HSE06 hybrid DFT predicts that cubic SrF2 (space group Fm-3m) (at 2 GPa) has a calculated Eg of 9.0 eV.
vdW-DF2 predicts that antifluorite Mg2Sn (keeping the Mg2Pb lattice) has a calculated Eg of 0.0 eV. When unstrained Mg2Sn (antifluorite, Fm-3m) is measured, the band gap is 0.21 eV (298 K).
GW (G₀W₀@PBE) gives InGaPAs (space group P-4m2, No. 115) (biaxially strained by +1.5% in the (001) plane) a calculated Eg of 0.9 eV.
r2SCAN meta-GGA predicts that Rb2BrI (space group P4/mmm) (on the lattice of Cs2BrI) has a calculated Eg of 4.3 eV.
DFT (PBE) gives HfSSe (space group R3m, No. 160) (ε_[1-100] = -1%, uniaxial) a calculated Eg of 0.3 eV.
HSE06@PBE predicts that Pb2BiNbO6 (space group Amm2, No. 38) (biaxially strained by -3% in the (010) plane) has a calculated Eg of 2.8 eV.
PBE+D3 predicts that CuPt-ordered GaAs0.5Sb0.5 (keeping the Al2AsSb lattice) has a calculated Eg of 0.0 eV. Experimentally, unstrained GaAs0.5Sb0.5 (alloy, F-43m) has a band gap of 0.81 eV.
HSE06 hybrid DFT predicts that rhombohedral BaTiO3 has a calculated Eg of 4.1 eV. Experimentally, BaTiO3 (perovskite) has a band gap of 3.4 eV (thermal gap (electron-hole ionisation enthalpy), extrapolated to 0 K).
GW (G₀W₀@LDA) gives LiBeP (space group P4/nmm, No. 129) (biaxially strained by +1.5% in the (001) plane) a calculated Eg of 2.0 eV.
DFT (PBEsol) predicts that LiCrC2O6 (space group R32, No. 155) has a calculated Eg of 1.7 eV.
DFT-LDA predicts that AgInSe2 (space group R-3m, No. 166) (ε_[1-100] = +2.4%, uniaxial) has a calculated Eg of 0.0 eV. Experiment gives unstrained AgInSe2 (chalcopyrite, I-42d) a band gap of 1.2 eV (298 K).
DFT (PBE) predicts that TiCoNi2Al2 (space group Amm2, No. 38) has a calculated Eg of 0.0 eV.
HSE03 gives GaP (space group P63mc, No. 186) (keeping the InP lattice) a calculated Eg of 0.4 eV. Experimentally, unstrained GaP (phase not stated) has a band gap of 2.24 eV (indirect, fundamental absorption edge).
rSCAN predicts that MgZnSSe (space group P3m1) has a calculated Eg of 2.5 eV.
HSE03 predicts that Sr2TiSnO6 (space group I4/m) (+1% uniaxial strain along [110]) has a calculated Eg of 4.1 eV.
PBE0@PBE predicts that ordered Ta1.5Nb0.5O5 (space group Pm, No. 6) (biaxially strained by +3.6% in the (001) plane) has a calculated Eg of 5.3 eV.
GW (G₀W₀@PBE) predicts that Pb2ZrHfO6 (space group P4mm, No. 99) has a calculated Eg of 2.7 eV.
DFT (PBE) predicts that TiWO5 (space group Amm2, No. 38) ([100]–[010] shear strain: +6.75%) has a calculated Eg of 0.0 eV.
DFT (PBE) predicts that Pb2ZrSnO6 (space group P4mm, No. 99) (ε_[001] = -1.2%, uniaxial) has a calculated Eg of 2.4 eV.
vdW-DF2 gives ordered Sc0.6Ga0.4N (space group I4/mmm, No. 139) (keeping the Sc3In2N5 lattice) a calculated Eg of 0.0 eV.
DFT (PBE) predicts that Pb3Si3C2 (space group P3m1) has a calculated Eg of 0.0 eV.
DFT-LDA gives AlInGa2O6 (space group R3, No. 146) a calculated Eg of 2.6 eV.
HSE06@PBE gives SrC2N2S2 (space group C2/c, No. 15) a calculated Eg of 5.0 eV.
DFT (PBEsol) gives DyNbS4 (space group I-4m2, No. 119) a calculated Eg of 0.0 eV.
PBEsol+D3(BJ) gives InGaSeTe (space group P3m1) a calculated Eg of 0.0 eV.
r2SCAN meta-GGA gives rock salt MgO a calculated Eg of 5.7 eV. In experiments on it, the band gap is 7.8 eV (magnesia).
DFT (PBEsol) gives FePtNi2 (space group Cmmm, No. 65) a calculated Eg of 0.0 eV.
GW (G₀W₀@PBE) gives diamond-cubic Ge (under 1.5 GPa pressure) a calculated Eg of 0.9 eV.
PBE+D3 predicts that ordered Cd0.5Zn0.5S (space group P-4m2, No. 115) (biaxially strained by +1% in the (110) plane) has a calculated Eg of 1.4 eV.
AM05 gives Hg3Se2 (space group P-421m, No. 113) a calculated Eg of 0.0 eV.
HSEsol predicts that HfSnPtSe6 (space group P3m1, No. 156) (ε_[1-100] = +1%, uniaxial) (remark: doubtful: the step to a band edge, which was taken from another method's bands, may not hold here) has a calculated Eg of 0.2 eV.
SCAN predicts that YScAlN3 (space group C2/m) (at 1.5 GPa) has a calculated Eg of 0.8 eV.